Simulation summary

Compound  Space group  System  Theory  Remark  Result
Co3CuGa4  Im-3m, No. 229  -  r2SCAN+rVV10  -  formation energy per atom -0.15 eV per atom
SrCrO3 (strontium chromite)  P4/mmm, No. 123  (001)-oriented surface  r²SCAN  -  surface energy per unit area 0.95 J/m2
Li2BiTaO6  R3, No. 146  -  r2SCAN+rVV10  -  calculated density 7.62 g/cm3; energy above the convex hull of competing phases 27 meV per atom; E_coh 5.27 eV per atom
La4O4TeSe (01-12) surface  P-3m1, No. 164  -  r²SCAN  -  surface energy per unit area 0.49 J/m2
CdTe (cadmium telluride)  Pbca, No. 61  -  r2SCAN+rVV10  -  net magnetization 0.00 μB per atom
YCo3B2 (11-21) surface  P6/mmm, No. 191  -  RPBE  on (11−21), with the saddle 0.92 eV below the gas  RPBE energy barrier for dissociative chemisorption of N2(g) 0.00 eV
LaYTi2S6  P21/m, No. 11  no spin  r²SCAN  -  calculated density 4.21 g/cm3; E_coh 5.48 eV per atom; total DOS at the Fermi energy 0.831 per eV per atom
Ag2HgSiTe4  P-42m, No. 111  -  r2SCAN+rVV10  -  formation energy per atom -0.06 eV per atom
GaGe2As  Pmn21, No. 31  -  r²SCAN  -  bulk modulus B 70 GPa
CsTi2As2O  Pmmn, No. 59  -  r²SCAN  -  calculated density 3.91 g/cm3; energy above the convex hull of competing phases 142 meV per atom; E_coh 4.52 eV per atom; total DOS at the Fermi energy 0.12 per eV per atom
PbHgS2 (10-14) surface  R-3m, No. 166  -  r2SCAN+rVV10  -  surface energy per unit area 0.37 J/m2
YAl15N16  Pmm2, No. 25  -  r²SCAN  -  energy above the convex hull of competing phases 99 meV per atom